{"compound": "zinc telluride", "space_group": "F-43m, no. 216", "system": "fully relaxed (111)[1-10] shear deformation", "method": "r2SCAN", "length of the most stretched Zn–Te bond at 17.5% shear strain [Å]": 2.679, "length of the most stretched Zn–Te bond at 21% shear strain [Å]": 2.692, "length of the most stretched Zn–Te bond at 24.5% shear strain [Å]": 2.707, "length of the most stretched Zn–Te bond at 28% shear strain [Å]": 2.723, "length of the most stretched Zn–Te bond at 31.5% shear strain [Å]": 2.741, "length of the most stretched Zn–Te bond at 35% shear strain [Å]": 2.761}